the reaction SiF* + H* → HF* + Si* on Si-terminated CoSi2(111)
functional: rev-vdW-DF2
F-Si bond length in the transition state (breaking bond): 1.98 angstrom
F-H bond length in the transition state (forming bond): 1.16 angstrom
transition-state imaginary-mode wavenumber with immobile slab atoms, sign dropped: 832 cm^-1
net QTAIM charge on the adsorbate in the transition state: 0.18 e
ZPE correction to the forward barrier: -0.10 eV

elementary step SiH2F* → SiH2* + F* on the Ru/Si-terminated (110) surface of RuSi in the CsCl structure type
functional: rev-vdW-DF2
F-Si bond length in the transition state (breaking bond): 2.42 angstrom
transition-state imaginary-mode wavenumber with immobile slab atoms, sign dropped: 95 cm^-1
net QTAIM charge on the adsorbate in the transition state: -0.40 e
ZPE correction to the forward barrier: -0.04 eV

SiH2F(a) → SiH2(a) + F(a) step on the C49-TiSi2(021) slab terminated by Si (bulk cell with a < c < b)
functional: rev-vdW-DF2
F-Si bond length in the transition state (breaking bond): 1.80 angstrom
transition-state imaginary-mode wavenumber with immobile slab atoms, sign dropped: 117 cm^-1
net QTAIM charge on the adsorbate in the transition state: -0.66 e
ZPE correction to the forward barrier: -0.03 eV

SiF* + H* → HF* + Si* on the Si-terminated PtSi(011) surface (b < a < c)
functional: rev-vdW-DF2
F-Si bond length in the transition state (breaking bond): 2.10 angstrom
F-H bond length in the transition state (forming bond): 1.09 angstrom
transition-state imaginary-mode wavenumber with immobile slab atoms, sign dropped: 318 cm^-1
net QTAIM charge on the adsorbate in the transition state: 0.38 e
ZPE correction to the forward barrier: -0.09 eV

SiF3* -> SiF2* + F* on δ-Ni2Si(100) with Ni termination, in the b < a < c setting
functional: rev-vdW-DF2
F-Si bond length in the transition state (breaking bond): 2.17 angstrom
transition-state imaginary-mode wavenumber with immobile slab atoms, sign dropped: 183 cm^-1
net QTAIM charge on the adsorbate in the transition state: -0.47 e
ZPE correction to the forward barrier: -0.04 eV

the reaction SiH2F2* → SiH2F* + F* on Mo(111)
functional: rev-vdW-DF2
remark: it probably has a faster way to split
F-Si bond length in the transition state (breaking bond): 2.07 angstrom
transition-state imaginary-mode wavenumber with immobile slab atoms, sign dropped: 187 cm^-1
net QTAIM charge on the adsorbate in the transition state: -0.96 e
ZPE correction to the forward barrier: -0.02 eV

reaction SiF* + H* → HF* + Si* on Ni/Si-terminated NiSi(010) (axes b < a < c)
functional: rev-vdW-DF2
F-Si bond length in the transition state (breaking bond): 2.04 angstrom
F-H bond length in the transition state (forming bond): 1.12 angstrom
transition-state imaginary-mode wavenumber with immobile slab atoms, sign dropped: 790 cm^-1
net QTAIM charge on the adsorbate in the transition state: 0.23 e
ZPE correction to the forward barrier: -0.09 eV

SiHF(ads) → SiH(ads) + F(ads) on hexagonal MoSi2(10-11) (Si termination)
functional: rev-vdW-DF2
F-Si bond length in the transition state (breaking bond): 1.86 angstrom
transition-state imaginary-mode wavenumber with immobile slab atoms, sign dropped: 126 cm^-1
net QTAIM charge on the adsorbate in the transition state: -0.42 e
ZPE correction to the forward barrier: -0.02 eV